First-principles data

Task: estimate the r2SCAN+rVV10 result for PbCaTe2 (Fd-3m, No. 227).
Answer: density 6.25 g/cm³ and cohesive energy 3.76 eV/atom

Q: What does DFT-r2SCAN give for Ti3N2 (R-3c, No. 167)?
A: The surface energy of the lowest termination of the easiest face is 2.17 J/m² and the work function of the lowest termination of the easiest face is 3.42 eV.

Task: estimate the HSE06, as a correction to r2SCAN result for the (110) surface plane of B3 magnesia (atoms: as cut).
Answer: ionisation energy by HSE06 6.46 eV and electron affinity by HSE06 1.19 eV
Experimentally, MgO (Fm-3m) has an ionisation energy of 6.7 eV (MIES) and an electron affinity of 1 eV.

Task: estimate the DFT-r2SCAN result for Mn6ZrSi6 (P6/mmm, No. 191).
Answer: largest atomic moment 2.22 μB, magnetisation 0.00 T, size of the spin polarisation at Fermi level 0.00 % and lead of parallel spins over the best other order -21 meV per magnetic atom

Task: estimate the DFT-r2SCAN result for AlInCu2Te4 (I-4, No. 82).
Answer: formation energy -0.39 eV per atom

Q: What does DFT-r2SCAN give for a neutral vacancy on the O sublattice in MoHfO4 (Cmmm, No. 65)?
A: The change of the net moment by a vacancy is 2 μB.

Task: estimate the DFT-r2SCAN result for Ti5VN4 (Pmmm).
Answer: formation energy -1.58 eV per atom

Task: estimate the DFT-HSE06 result for GaInN2 (Pmc2_1, No. 26).
Answer: complexity factor of the electrons in HSE06 0.9, electron mass in HSE06, in the lightest direction 0.14 mₑ, electron mass in HSE06, in the heaviest direction 0.15 mₑ, least vertical distance from the electrons' band to the next, near its edge, in HSE06 2.85 eV, assured complexity factor of the electrons in HSE06 0.9 and assured density-of-states mass of the electrons in HSE06 0.14 mₑ